Calculations on EuIF (No. 129) with r2SCAN+U yield a mean local plus induced spin moment per Eu atom of 6.98 Bohr magnetons.